| Compound | Space group | Case | Functional | Distance between the arsenic and oxygen atoms in the most energetically favorable arrangement found [Å] |
|---|---|---|---|---|
| NiSi | Pnma | As-O pair (As on Si's site and O off-centre on a vacant Ni site), MnP type structure, 96-site supercell | r2SCAN meta-GGA | 2.91 |